Simulation summary

## MgThO₃ (Pnma)
r2SCAN meta-GGA results
compression modulus: 150 GPa

## Hf3TaCd2B6 (P3m1)
r2SCAN meta-GGA results
compression modulus: 169 GPa